Simulation summary

Compound; System; Method; Remark; Result
freestanding HfO2 membrane with (111) faces and 4 cation layers, derived from the monoclinic P21/c polymorph; bare surfaces; r2SCAN+rVV10; not checked against measurements; "surface energy (mean of both faces) 1.73 J/m2; energy with respect to the bulk monoclinic (P21/c) phase 656.4 meV per cation; abs. face-to-face vacuum-level offset 0.00 eV"
rock-salt-structured MgO with Mg-site Be substitution (8 in 16 f.u.); lowest in energy of the arrangements tried, cell shape and volume relaxed; r2SCAN+rVV10; "not checked against measurements; the rock-salt cell is probably only metastable; the rock-salt cell is far from its ideal form"; energy ΔE relative to a phase-separated mixture of 0.5 MgO (B1) and 0.5 BeO (B4) 419.3 meV per formula unit
Si(100)-(2×1), with one H on each dimer atom; "Ni atom (in C10H10Ni; bonded to 8 C) of reacted NiCp2 (inserted into a surface Si-Si bond), coverage 0.85 per nm²"; HSE06 ΔSCF on r2SCAN+rVV10 geometries; "its lab check passed, but had no case like this; its calibration, in a metal, may not carry over; other products may be lower; less sure for a transition metal in a compound"; Ni 2p3/2 binding energy (referenced to the vacuum level of the adsorbate-free surface, calibrated to one measured line) 858.69 eV
homogeneous gas-phase silylation step TaF5 + SiH2Cl2 → Ta(SiHCl2)F4 + HF; -; transition-state theory with Eckart tunneling on PBE0-D3(BJ)//ωB97X-D3(BJ); not checked against measurements; "base-10 logarithm of the limiting high-pressure rate constant k∞ in cm³ molecule⁻¹ s⁻¹ at 100 °C -37.3; base-10 logarithm of the limiting high-pressure rate constant k∞ in cm³ molecule⁻¹ s⁻¹ at 200 °C -32.5; base-10 logarithm of the limiting high-pressure rate constant k∞ in cm³ molecule⁻¹ s⁻¹ at 300 °C -29.3; base-10 logarithm of the limiting high-pressure rate constant k∞ in cm³ molecule⁻¹ s⁻¹ at 400 °C -27.0"
S at the Σ5 (210)[001] symmetric tilt grain boundary in fcc Ir; substituting for Ir, 1.21 solute atoms per nm²; PBEsol + Landauer transport; "the same calculation in r2SCAN missed its lab check on pure metals' clean boundaries; may not be converged"; "added area-specific resistance vs. the undoped boundary 0.092 fΩ m²; specific resistance (resistance × area) 0.540 fΩ m²; mean probability of electron backscattering at the interface 52.7 %; Landauer conductance per unit area 0.9765 ×10¹⁵ S/m²"
amorphous In-Ga-Zn-O (In:Ga:Zn = 4:1:1); O atom (bonded to 1 In and 2 Ga at 1.88 to 2.30 Å), undefected host, quenched structure no. 1; HSE06 on r2SCAN geometries; "such values missed their lab check; a learned potential made the glass"; ¹⁷O quadrupolar coupling constant C_Q 4.17 MHz
(110)-oriented Si surface capped with H atoms; neutral Sb atom on Si's site, cell area 1.25 nm²; HSE06-D3(BJ)//r2SCAN+rVV10; "its electronic state is in doubt; its k-points omit Γ, so the gap may be too wide"; "computed gap of the thin slab with its surface states (with Sb in the third atomic layer) 0.13 eV; highest occupied level of the slab (with Sb in the third atomic layer, relative to vacuum) -3.43 eV; lowest unoccupied level of the slab (with Sb in the third atomic layer, relative to vacuum) -3.30 eV; computed gap of the thin slab with its surface states (with Sb in the fourth atomic layer) 0.13 eV; highest occupied level of the slab (with Sb in the fourth atomic layer, relative to vacuum) -3.50 eV; lowest unoccupied level of the slab (with Sb in the fourth atomic layer, relative to vacuum) -3.37 eV"
rutile TiO2 with 2 Hf for Ti in 8 formula units; one quasi-random cell, stress-free, space group P1, the ideal rutile cell's axes a ≤ b; LDA; the same calculation in PBEsol on the r2SCAN+rVV10 structure missed its lab check; "electronic contribution to the permittivity along a 6.56; ε^∞_bb 6.56; optical dielectric constant along the c axis 7.67"